First-principles data

[TASK] oxygen vacancy near the Al₂O₃/GaN(0001) interface, interface 1, GaN (0001) (Ga face)/amorphous Al₂O₃, d = 3.1 Å into the Al₂O₃, site bonded to 3 Al atoms (remark: one site in one model; not converged with the cell's size; a lower structure may be missing; the same calculation in HSE06 missed its lab check): ε(+2/0) − E_VBM, GaN = 2.52 eV
[HSE06 hybrid DFT] an N dangling bond (backed by three Ga) with S in place of the N near the interface of SiO2 on the polar faces of GaN, 1.0 Å into the GaN from interface 2, the N face, (000-1), of GaN against SiO2 (remark: one site in one model; one charge is only metastable; the defect moves or rebonds away from this site; this method missed its lab check): ε(+2/+1) − E_VBM, GaN = -0.08 eV
[TASK] interstitial H near the interface of Si3N4 on the polar faces of GaN, 5.4 Å into the GaN from interface 2, the N face, (000-1), of GaN against Si3N4, bonded to 1 Ga + 1 N at charge +1, bonded to 3 Ga at charge -1 (remark: one site in one model; a metastable level in HSE06; the H stays a proton, with its electrons on the stack's own atoms; the same calculation in HSE06 missed its lab check): ε(0/-1) − E_VBM, GaN = 1.38 eV
[HISS] near-interface H interstitial at coherently strained Al₀.₂₅Ga₀.₇₅N on GaN(0001), 2.5 Å into the Al0.25Ga0.75N from interface 1, the Ga face, (0001), of GaN against Al0.25Ga0.75N, bonded to 1 N at charge +1, bonded to 3 Ga at charge -1 (remark: one site in one model; one charge is only metastable; the same calculation in HSE06 missed its lab check): ε(+1/0) − E_VBM, GaN = 4.16 eV